Calculated properties

[transition-state theory on HSE06-D3(BJ)//r2SCAN+rVV10] methylated amorphous SiO2 (a model of SiOCH), with 2.8 Si-CH3 and 1.4 OH per nm², reaction C4H10O3P* + H2 → BuPO3H2 + H* at a full inhibitor layer of butylphosphonic acid (bound by BuPO3H2 + OH* → PC4H10O3* + H2O; 0.7 per nm²), 1.45 nm² cell, gas at 10 Pa (remark: r2SCAN+rVV10 missed its lab check on layers' densities and losses; one patch of a glass that a learned potential made; the slab may have a lower form): Arrhenius activation energy of the reaction from the adsorbed state (250 °C) = 1.65 eV, log10 of the rate constant of the reaction from the adsorbed state in s⁻¹ (250 °C) = -5.5, log10 of the reverse rate constant in s⁻¹ (250 °C) = 6.2, Arrhenius activation energy of desorption of the gaseous product (250 °C) = 0.62 eV, log10 of the rate constant of desorption of the gaseous product in s⁻¹ (250 °C) = 12.2, log10 of the reaction probability per collision (250 °C) = -18.6